Computed values

[ωB97M-V/SMD//B3LYP-D4] aqueous cleavage of the Si-O bond of SiF-O at a corner of the cube Si8O12, whose other corners bear H (a cluster model of SiO2) by acid hydrolysis with H3O⁺, 3 further explicit waters, etchant at 1 mol/L, associative path (remark: this method missed its lab check; probably too high, as the hydronium must stay beside the bond): relative electronic energy of the pre-reactive complex (separated reactants set to zero) = -22.2 kJ mol⁻¹, electronic energy of the Si–O bond-forming first transition state with respect to the separated reactants = 29.8 kJ mol⁻¹, electronic energy of the intermediate adduct with respect to the isolated reactants = 24.9 kJ mol⁻¹, electronic energy of transition state 2, where the silicon–oxygen bond breaks and 2 hydrogen transfers occur, relative to infinitely separated reactants = 41.6 kJ mol⁻¹, ΔE_elec of the product complex vs. separated reactants = -17.5 kJ mol⁻¹
[ωB97M-V/SMD//B3LYP-D4] hydrolysis of the Ge-Ge bond in Ge(GeH3)(OH)2-GeH3 (a cluster model of germanium) in aqueous solution, 6 further explicit waters, in pure water, direct path with no adduct (remark: this method missed its lab check): relative electronic energy of the pre-reactive complex (separated reactants set to zero) = -48.9 kJ mol⁻¹, electronic energy of the first transition state relative to the separated reactants (Ge-O forms, Ge-Ge breaks and H transfer) = 74.3 kJ/mol, relative electronic energy of the bond-cleaved intermediate with a new group on the central atom (separated reactants as zero) = 68.8 kJ mol⁻¹, electronic energy ΔE of the second TS (transfer of H) measured from the separated reactants = 76.8 kJ mol⁻¹, ΔE_elec of the product complex vs. separated reactants = -48.8 kJ mol⁻¹
[ωB97M-V/SMD//B3LYP-D4] edge-site SiHF-Si bond of a Si10 cluster model of H-terminated Si(100), oxidized in water by a H2O2 + HCl mixture, 3 further explicit waters, etchant at 1 mol/L, its parts already together, one-step oxidation (remark: this method missed its lab check): relative electronic energy of the pre-reactive complex (separated reactants set to zero) = -21.1 kJ mol⁻¹, electronic energy of the transition state relative to the separated reactants (3 Si-O bonds form, Si-Si breaks, O-O breaks and 2 H transfers) = 27.5 kJ/mol, ΔE_elec of the product complex vs. separated reactants = -538.8 kJ mol⁻¹
[ωB97M-V/SMD//B3LYP-D4] scission of the boron–oxygen bond of BF2-OSi(OH)3, a cluster model of borosilicate glass, by HF plus HCl in water, 3 further explicit waters, etchant at 1 mol/L, its parts already together, associative path (remark: this method missed its lab check): relative electronic energy of the pre-reactive complex (separated reactants set to zero) = -51.2 kJ mol⁻¹, E_el(INT1, adduct) − E_el(separated reactants) = -120.0 kJ mol⁻¹, electronic energy ΔE of the second TS (transfer of H) measured from the separated reactants = -97.9 kJ mol⁻¹, ΔE_el(separated reactants → adduct IM2) = -104.6 kJ mol⁻¹, ΔE_elec of the product complex vs. separated reactants = -114.6 kJ mol⁻¹
[ωB97M-V/SMD//B3LYP-D4] Si-N bond-breaking reaction in wet etching of silicon nitride by aqueous H3PO4 plus H3O⁺ (cluster model Si(NHSiH3)F2-NHSiH3), 3 further explicit waters, etchant at 1 mol/L, its parts already together, associative path (remark: this method missed its lab check): relative electronic energy of the pre-reactive complex (separated reactants set to zero) = -22.7 kJ mol⁻¹, electronic energy of the Si–O bond-forming first transition state with respect to the separated reactants = -18.3 kJ mol⁻¹, E_el(INT1, adduct) − E_el(separated reactants) = -68.4 kJ mol⁻¹, ΔE_el(separated reactants → adduct IM2) = -83.4 kJ mol⁻¹, ΔE_elec of the product complex vs. separated reactants = -127.7 kJ mol⁻¹
[ωB97M-V/SMD//B3LYP-D4] the aqueous oxidation of the Si-Ge bond of Si(GeH3)(OH)2-GeH3 (a cluster model of SiGe) by H2O2, 6 further explicit waters, etchant at 1 mol/L, multistep oxidation (remark: this method missed its lab check): relative electronic energy of the pre-reactive complex (separated reactants set to zero) = -51.6 kJ mol⁻¹, electronic energy ΔE of transition state 1 (hydrogen transfer and Si–O bond formation) referenced to the free reactants = 6.0 kJ mol⁻¹, electronic energy of the intermediate adduct with respect to the isolated reactants = -3.5 kJ mol⁻¹, electronic energy of the second transition state relative to the separated reactants (Ge-O forms, Si-Ge breaks, O-O breaks and 2 H transfers) = 20.6 kJ/mol, ΔE_elec of the product complex vs. separated reactants = -524.2 kJ mol⁻¹
[ωB97M-V/SMD//B3LYP-D4] aqueous-phase HCl attack cleaving the Ti–N linkage of the TiF3-NHTi(OH)3 cluster representing an oxidized titanium nitride surface, 3 further explicit waters, etchant at 1 mol/L, its parts already together, a path on which the metal first binds the new group (remark: this method missed its lab check; includes the metal's uptake of water; the metal may hold too few waters; forms with a further bridge, which can be much lower, were left out): relative electronic energy of the pre-reactive complex (separated reactants set to zero) = -176.3 kJ mol⁻¹, electronic energy of the Ti–Cl bond-forming first transition state with respect to the separated reactants = -145.5 kJ mol⁻¹, reaction intermediate electronic energy (bond not yet cleaved, incoming non-water group coordinated to the metal, zero at infinitely separated reactants) = -179.7 kJ mol⁻¹, electronic energy of TS2 (Ti-N bond cleavage) relative to the separated reactants = -131.4 kJ mol⁻¹, ΔE_elec of the product complex vs. separated reactants = -223.6 kJ mol⁻¹
[ωB97M-V/SMD//B3LYP-D4] aqueous-phase rupture of the Si–O linkage by H3PO4 in titanium silicate modeled as the cluster Si(OH)3-OTi(OH)3, 3 further explicit waters, etchant at 1 mol/L, associative path (remark: this method missed its lab check; includes the metal's uptake of water; the metal may hold too few waters; forms with a further bridge, which can be much lower, were left out): relative electronic energy of the pre-reactive complex (separated reactants set to zero) = -110.8 kJ mol⁻¹, electronic energy of the Si–O bond-forming first transition state with respect to the separated reactants = -71.7 kJ mol⁻¹, electronic energy of the intermediate adduct with respect to the isolated reactants = -77.7 kJ mol⁻¹, electronic energy of TS2 (Si-O bond cleavage) relative to the separated reactants = -46.9 kJ mol⁻¹, ΔE_elec of the product complex vs. separated reactants = -83.5 kJ mol⁻¹
[ωB97M-V/SMD//B3LYP-D4] the aqueous cleavage of the Si-N bond of SiF3-NHSiH3 (a cluster model of silicon nitride) by HF2⁻, 4 further explicit waters, etchant at 1 mol/L, associative path (remark: this method missed its lab check): relative electronic energy of the pre-reactive complex (separated reactants set to zero) = -24.5 kJ mol⁻¹, electronic energy ΔE of transition state 1 (hydrogen transfer and Si–F bond formation) referenced to the free reactants = -27.5 kJ mol⁻¹, E_el(INT1, adduct) − E_el(separated reactants) = -85.3 kJ mol⁻¹, electronic energy ΔE of the second TS (transfer of H) measured from the separated reactants = -64.3 kJ mol⁻¹, ΔE_el(separated reactants → adduct IM2) = -73.2 kJ mol⁻¹, electronic energy of transition state 3, where the silicon–oxygen bond forms, relative to infinitely separated reactants = -74.1 kJ mol⁻¹
[ωB97M-V/SMD//B3LYP-D4] Ge-Ge bond cleavage by F⁻ in the germanium cluster model GeH2(GeH3)-GeH3 in water, 1 further explicit water, etchant at 1 mol/L, direct path with no adduct (remark: this method missed its lab check; with so few waters the separated reactants lie too high, so the etchant seems too reactive): relative electronic energy of the pre-reactive complex (separated reactants set to zero) = -13.0 kJ mol⁻¹, relative electronic energy of the bond-cleaved intermediate with a new group on the central atom (separated reactants as zero) = 61.3 kJ mol⁻¹, TS2 electronic energy relative to separated reactants (Ge-O bond forming, H transfer) = 95.8 kJ mol⁻¹, ΔE_elec of the product complex vs. separated reactants = 11.6 kJ mol⁻¹
[ωB97M-V/SMD//B3LYP-D4] HF-induced splitting of Ti(OH)3-OTi(OH)3 (TiO2 model cluster) at its Ti–O bond under aqueous conditions, 4 further explicit waters, etchant at 1 mol/L, a path on which the metal first binds the new group (remark: this method missed its lab check; includes the metal's uptake of water; the metal may hold too few waters; forms with a further bridge, which can be much lower, were left out): relative electronic energy of the pre-reactive complex (separated reactants set to zero) = -98.3 kJ mol⁻¹, electronic energy of the Ti–F bond-forming first transition state with respect to the separated reactants = -82.8 kJ mol⁻¹, reaction intermediate electronic energy (bond not yet cleaved, incoming non-water group coordinated to the metal, zero at infinitely separated reactants) = -136.2 kJ mol⁻¹, electronic energy of TS2 (Ti-O bond cleavage) relative to the separated reactants = -100.6 kJ mol⁻¹, ΔE_elec of the product complex vs. separated reactants = -90.7 kJ mol⁻¹
[ωB97M-V/SMD//B3LYP-D4] the aqueous cleavage of the Si-Si bond of SiF3-SiH3 (a cluster model of silicon) by NH2O⁻, 3 further explicit waters, etchant at 1 mol/L, associative path (remark: this method missed its lab check): relative electronic energy of the pre-reactive complex (separated reactants set to zero) = -21.0 kJ mol⁻¹, E_el(INT1, adduct) − E_el(separated reactants) = -99.1 kJ mol⁻¹, TS2 electronic energy relative to separated reactants (Si-O bond forming, H transfer) = -78.4 kJ mol⁻¹, ΔE_el(separated reactants → adduct IM2) = -142.6 kJ mol⁻¹, ΔE_el of the Si–N bond-breaking transition state TS3 vs. separated reactants = -109.0 kJ mol⁻¹, electronic energy of INT3 (adduct) relative to the separated reactants = -149.1 kJ mol⁻¹
[ωB97M-V/SMD//B3LYP-D4] the aqueous cleavage of the Sc-O bond of ScF2(H2O)-OSc(OH)2(H2O) (a cluster model of Sc2O3) by H3PO4, 3 further explicit waters, etchant at 1 mol/L, a path on which the metal first binds the new group (remark: this method missed its lab check; includes the metal's uptake of water; the metal may hold too few waters; forms with a further bridge, which can be much lower, were left out): relative electronic energy of the pre-reactive complex (separated reactants set to zero) = -208.7 kJ mol⁻¹, electronic energy of the Sc–O bond-forming first transition state with respect to the separated reactants = -201.7 kJ mol⁻¹, E_el(INT1, bond intact, new non-water group on the metal) − E_el(separated reactants) = -252.6 kJ mol⁻¹, electronic energy ΔE of the second TS (transfer of H) measured from the separated reactants = -214.9 kJ mol⁻¹, ΔE_elec (separated reactants → Int2, bond intact, new metal-bound group other than H2O) = -223.4 kJ mol⁻¹, ΔE_el of the Sc–O bond-breaking transition state TS3 vs. separated reactants = -211.0 kJ mol⁻¹
[ωB97M-V/SMD//B3LYP-D4] aqueous-phase H3PO4 attack that cleaves the Ge–O bond of the Ge-silicate model cluster GeF3-OSi(OH)3, 3 further explicit waters, etchant at 1 mol/L, associative path (remark: this method missed its lab check): relative electronic energy of the pre-reactive complex (separated reactants set to zero) = -60.2 kJ mol⁻¹, E_el(INT1, adduct) − E_el(separated reactants) = -66.1 kJ mol⁻¹, electronic energy ΔE of the second TS (transfer of H) measured from the separated reactants = -57.7 kJ mol⁻¹, ΔE_el(separated reactants → adduct IM2) = -105.8 kJ mol⁻¹, electronic energy of transition state 3, where the germanium–oxygen bond forms, relative to infinitely separated reactants = -95.7 kJ mol⁻¹, electronic energy of INT3 (adduct) relative to the separated reactants = -135.5 kJ mol⁻¹
[ωB97M-V/SMD//B3LYP-D4] Si–N bond-breaking reaction between HF and Si(NH2)3-NH2 (silicon nitride in the cluster approximation) under aqueous conditions, 2 further explicit waters, etchant at 1 mol/L, associative path (remark: this method missed its lab check): relative electronic energy of the pre-reactive complex (separated reactants set to zero) = -58.8 kJ mol⁻¹, electronic energy of the Si–F bond-forming first transition state with respect to the separated reactants = -46.8 kJ mol⁻¹, E_el(INT1, adduct) − E_el(separated reactants) = -117.3 kJ mol⁻¹, ΔE_el(separated reactants → adduct IM2) = -117.4 kJ mol⁻¹, electronic energy of TS2 (Si-N bond cleavage) relative to the separated reactants = -89.6 kJ mol⁻¹, ΔE_elec of the product complex vs. separated reactants = -160.3 kJ mol⁻¹